Calculated properties

| formula | space group | theory | CBM effective mass [m_0] |
|---|---|---|---|
| YPTeS3 | P-1, No. 2 | r2SCAN+rVV10 | 0.81 |
| elpasolite Cs2LiUCl6 | - | r2SCAN+U | 2.90 |
| Ca3AsN | Pm-3m | DFT (r2SCAN) | 0.37 |
| Na2MgSiSe4 | I-4, No. 82 | r2SCAN+rVV10 | 0.26 |
| LuYN2 | R-3m, No. 166 | DFT (r2SCAN) | 0.20 |
| C22H18Cl4O4 | C2/m | r2SCAN+rVV10 | 0.88 |
| TeO3 | P6322, No. 182 | DFT (r2SCAN) | 0.25 |
| Nd(HF)(BF4)2F | P21/m | DFT (r2SCAN) | 3.70 |